Q: What does r²SCAN+D3(BJ) give for SrCu2Se2(11-20) surface (P-3m1) (slab thickness = 4.1 Å)?
A: The specific surface energy is 0.57 J/m².

Q: What does HSE06 hybrid DFT give for the (11-20) surface of In5Te2Se2S (R3m) (6.2 Å film) (remark: doubtful: it includes the strain energy of another functional's geometry)?
A: The specific surface energy is 0.19 J/m².

Q: What does PET-OMat-S (machine-learned potential) give for Ca2La2Ir8As5P3 (Imm2)?
A: The cell volume per atom is 18.6 Å^3/atom.

Task: estimate the HSE06 hybrid DFT result for lead at the gallium position (Pb_Ga) in MgGa3 (Pm-3m) (sublattice concentration 1/24) (remark: doubtful: the cells may differ in a second way, such as a distortion that only some of them made, so their differences needn't come from the stated change).
Answer: D(E) averaged from about 0.4 eV below to about 0.4 eV above EF 0.333 states/eV per atom

Q: What does SOGGA11 give for Sc3CoRh2Pt6 (C2/m)?
A: The cell volume per atom is 15.5 Å^3/atom.

Task: estimate the HSE06 hybrid DFT result for scandium(III) sulfide (R-3c).
Answer: calculated widest band gap in the vicinity of the Fermi level 2.584 eV and calculated HOMO-LUMO gap 2.584 eV
In experiments on Sc2S3 (Fddd), the band gap is 2.8 eV.

Q: What does HSE06 hybrid DFT give for CaBi2O4(0 0 1) surface (C2/m) (slab thickness = 12.2 Å)?
A: The calculated Eg is 3.24 eV.

Task: estimate the r2SCAN meta-GGA result for indium at the gallium position (In_Ga) (3-fold site) in Sr6Ga5N (R-3c) (sublattice concentration 1/10).
Answer: D(E) averaged from about 0.4 eV below to about 0.4 eV above EF 0.401 states/eV per atom

Task: estimate the HSE06 hybrid DFT result for phosphorus at the sulfur position (P_S) in LiLuS2 (R-3m) (sublattice concentration 1/14).
Answer: calculated widest band gap in the vicinity of the Fermi level 1.396 eV, calculated HOMO-LUMO gap 0.847 eV, net μ_spin per cell 1 μB and largest local spin magnetic moment μ_spin 0.530 μB

Task: estimate the optB88-vdW result for palladium at the cobalt position (Pd_Co) (site 1 of 5) in IrCo9 (P-6m2) (doped with 11.1% palladium).
Answer: D(E) averaged from about 0.4 eV below to about 0.4 eV above EF 1.103 states/eV per atom, spin polarisation in the vicinity of the Fermi level -30.95 %, net μ_spin per cell 12.87 μB and largest local spin magnetic moment μ_spin 1.691 μB

Task: estimate the r²SCAN+SOC result for CaPtAl2(11-20) surface (R3m) (slab thickness = 6.5 Å).
Answer: D(E) averaged from about 0.2 eV below to about 0.2 eV above EF 0.567 states/eV per atom

Q: What does HSE06 hybrid DFT give for the (11-20) surface of Cs2PtF6 (P-3m1) (6.2 Å film)?
A: The specific surface energy is 0.25 J/m².

Task: estimate the r2SCAN meta-GGA result for BaAu2InSn(1 1 0) surface (P4/nmm) (slab thickness = 9.8 Å).
Answer: mean nearest-neighbour (NN) spacing 2.894 Å, z_max − z_min of the slab's atomic positions 8.113 Å and closest atom–atom distance 2.722 Å

Q: What does HSEsol give for zinc diarsenide(0 0 1) surface (P4_32_12) (slab thickness = 9.7 Å)?
A: The calculated Eg is 1.73 eV.
Experimentally, bulk ZnAs2 (P21/c) has a band gap of 0.92 eV.

Q: What does DFT-LDA give for germanium at the phosphorus position (Ge_P) (next to 4 Ga) in Ga5AlP4Sb2 (Pmm2) (sublattice concentration 1/8) (remark: doubtful)?
A: The net μ_spin per cell is 0.000 μB and the largest local spin magnetic moment μ_spin is 0.000 μB.

Q: What does rVV10 give for VMnS4 (P-1) (remark: doubtful)?
A: The cell volume per atom is 17.9 Å^3/atom.

Q: What does DFT (PBEsol) give for ZrAuGa (F-43m)?
A: The cell volume per atom is 20.1 Å^3/atom.

Task: estimate the HSE06 hybrid DFT result for nickel at the gallium position (Ni_Ga) in rock salt gallium telluride (sublattice concentration 1/16).
Answer: D(E) averaged from about 0.4 eV below to about 0.4 eV above EF 0.348 states/eV per atom

Q: What does DFT (PBEsol) give for chromium at the molybdenum position (Cr_Mo) (site 1 of 3) in TaW3Mo3N7 (Cm) (sublattice concentration 1/9)?
A: The D(E) averaged from about 0.4 eV below to about 0.4 eV above EF is 0.469 states/eV per atom, the spin polarisation in the vicinity of the Fermi level is 4.77 %, the net μ_spin per cell is 2.286 μB and the largest local spin magnetic moment μ_spin is 1.856 μB.

Q: What does r2SCAN meta-GGA give for the (10-10) surface of MgYAl (P63/mmc) (4.4 Å film)?
A: The D(E) averaged from about 0.2 eV below to about 0.2 eV above EF is 1.015 states/eV per atom.

Q: What does DFT (PBEsol) give for CaLa2As2 (P4/mbm)?
A: The cell volume per atom is 26.7 Å^3/atom.

Task: estimate the DFT (PBEsol) result for BaMgCu(1 0 0) surface (P4/nmm) (slab thickness = 6.5 Å).
Answer: D(E) averaged from about 0.2 eV below to about 0.2 eV above EF 1.100 states/eV per atom

Q: What does r²SCAN+SOC give for a neutral Pt-on-Cu antisite (next to 3 Al, 6 Cu and 3 Pt) in PtCu3Al (R3m) (35-atom cell)?
A: The D(E) averaged from about 0.4 eV below to about 0.4 eV above EF is 0.381 states/eV per atom.

Q: What does r²SCAN+rVV10 give for neutral oxygen at an interstitial site (O_i) in Mn2Ni3Ge (R-3m) (24-atom host supercell)?
A: The D(E) averaged from about 0.4 eV below to about 0.4 eV above EF is 0.491 states/eV per atom, the spin polarisation in the vicinity of the Fermi level is -10.66 %, the net μ_spin per cell is 35.44 μB and the largest local spin magnetic moment μ_spin is 3.999 μB.